Crystal; Space group; System; Functional; Debye temperature (elastic) [K]
CuAlSiO4; I-4; -; GGA-PBEsol; 466.6
Sr4AuZn3; Pmm2; -; r²SCAN; 161.8
La4AsP2Se; P2/m; -; HSE; 310.9
Au2CdSiSe3Te; Cm; at p = 0.5 GPa; r²SCAN; 150.8
Sr2CuPAs; Cmc2_1; -; r²SCAN; 261.0
ScCrFe2C; P4/mmm; -; GGA-PBEsol; 576.6
Cs2Mg2Zn6As3P3; Fmm2; Fmm2 atomic arrangement with 57% mixed pairs; PET-OMat-S (machine-learned potential); 234.6
InGa2AlP4; P-42m; -; GGA-PBEsol; 400.7
HfTiCu; Cmmm; -; GGA-PBEsol; 320.4
Ta6O; C2/m; -; GGA-PBEsol; 319.3
ZrSi3C4; Amm2; -; GFN1-xTB (tight binding); 621.4
Ta3Pb; I-42m; -; GGA-PBEsol; 201.2
Ru3Ga2B2; Cmmm; -; HSE; 411.7
SrPb2Te3; P-3m1; -; LDA; 193.7
CdTiGa2; P4/mmm; -; GGA-PBEsol; 349.4
Ba2Sr2SnS5; P1; P1 atomic arrangement with 56% mixed pairs; PET-OMat-S (machine-learned potential); 257.1
LaGaO3; Imma; -; r²SCAN; 441.3
NbPd2Au; R-3m; -; GGA-PBEsol; 263.1
BaCaV2O7; C2; -; HSE; 344.1
ScCr2AlO6; R3; -; r²SCAN; 780.3
In2Al3As3P2; Imm2; -; PET-MAD-S 1.6 (machine-learned potential); 342.0
BaAg2; P6/mmm; -; GGA-PBEsol; 169.5
Cs2WO3; P-62c; -; r²SCAN; 121.8
BiInSb2Te6; C2; C2 atomic arrangement with 58% mixed pairs; PET-OMAD-S (machine-learned potential); 130.4
Mg2SnTe4; I-42m; -; BLYP+D3(BJ); 162.6
CrRh2; I4/mmm; -; HSE; 517.7
ScTiNi; Pnma; -; GGA-PBEsol; 369.1
Ge5Si7C4; Pm; -; MACE-MPA-0 (machine-learned potential); 465.9
Lu6Se5; C2/m; in the Sc6Se5 lattice; r²SCAN; 256.2
PbSiTeO6; P-6c2; -; r²SCAN; 412.6
MnIn2; P4/mmm; -; r²SCAN; 249.2
VPt3; P63/mmc; -; HSE; 244.3